| compound | space group | measured | method | remark | result |
|---|---|---|---|---|---|
| dimolybdenum pentoxide | C2/c | - | HSE06 | - | theoretical direct band gap 1.29 eV; D_calc 4.31 g/cc |
| columbium carbide | P63/mmc | NbC (B1, Fm-3m): shear modulus 188 GPa (300 K); NbC (Fm-3m): Young's modulus 580 GPa | r2SCAN | - | G-modulus 203 GPa; Young modulus 498 GPa |
| monoclinic SrBiO3 | - | - | r2SCAN | - | theoretical direct band gap 1.44 eV |
| PaRhZn | P63/mmc | - | r2SCAN | - | magnetic moment per atom 0.00 μB/atom |
| KInTe2 | I4/mcm | - | an optimally tuned hybrid (PBE-based) | - | optimally tuned α_SR 32.8 %; spatial spread of the Wannier orbital on which the hybrid functional is tuned 2.90 Å² |
| AgCo8S8 | Fm-3m | - | PBEsol | - | cell volume per atom 14.5 Å³/atom |
| Cs4AgHgO4 | C2/m | - | r2SCAN | - | maximum on-site magnetic moment 0.37 μB; saturation magnetisation μ_0M_s 0.00 T; energy gain of the FM state over the most stable alternative spin configuration 0.0 meV per magnetic atom |
| CsBa2Ta3O10 | P4/mmm | - | HSE06 | - | theoretical E_g 3.50 eV |
| Ba2SrWO6 | I4/m | - | r2SCAN | - | D_calc 6.74 g/cc; decomposition energy ΔE_d (compound minus competing phases) -38 meV atom⁻¹; crystal binding energy relative to isolated atoms 6.08 eV atom⁻¹ |
| LiRhSi2O6 | C2/c | - | HSE06 | - | theoretical E_g 3.92 eV |
| Na5TlO4 | P21212 | - | HSE06 | - | theoretical E_g 2.30 eV |
| phosphorus nitride imide | P212121 | - | r2SCAN | - | D_calc 2.57 g/cc; crystal binding energy relative to isolated atoms 4.30 eV atom⁻¹ |
| HfFe4Sn | F-43m | - | r2SCAN | - | maximum on-site magnetic moment 2.71 μB; saturation magnetisation μ_0M_s 1.25 T; abs((N_↑ − N_↓)/(N_↑ + N_↓)) at E_F 15 %; energy gain of the FM state over the most stable alternative spin configuration 51 meV per magnetic atom |
| Ag2ZrSe3 | C2/m | - | r2SCAN | - | magnetic moment per atom 0.00 μB/atom |
| CoFeSiO4 | Imma | - | r2SCAN+U | - | maximum on-site magnetic moment 3.50 μB; saturation magnetisation μ_0M_s 1.18 T; energy gain of the FM state over the most stable alternative spin configuration 1 meV per magnetic atom |
| Th2Pa7Co6 | R-3 | - | r2SCAN | - | magnetic moment per atom 0.00 μB/atom |
| Si4P3H7 | R3 | - | DD-r2SCANH | - | DD-r2SCANH minimum direct gap minus fundamental gap 0.05 eV |
| K9(CN2)4(N3) | P1 | - | r2SCAN | - | D_calc 2.04 g/cc; decomposition energy ΔE_d (compound minus competing phases) 34 meV atom⁻¹; crystal binding energy relative to isolated atoms 4.28 eV atom⁻¹ |
| TcMnGa2 | Fm-3m | - | PBE | - | D_calc 8.63 g/cc; decomposition energy ΔE_d (compound minus competing phases) 91 meV atom⁻¹; crystal binding energy relative to isolated atoms 4.08 eV atom⁻¹; density of states at the Fermi energy 0.51 per eV per atom |
| NaDyS2 | R-3m | - | HSE06 | 4f levels left out | theoretical direct band gap 3.97 eV |
| LiTaWO6 | Ima2 | - | r2SCAN | - | theoretical E_g 3.74 eV |
| PdMoF7 | Imma | - | r2SCAN+U | - | D_calc 3.74 g/cc; decomposition energy ΔE_d (compound minus competing phases) 36 meV atom⁻¹ |
| Li4Pd3O8 | R-3m | - | G0W0 with spin-orbit coupling | - | theoretical E_g 1.87 eV |
| ordered Na0.5Li1.5SO4 | R-3m | - | HSE06 | - | enthalpy of formation -1.81 eV atom⁻¹ |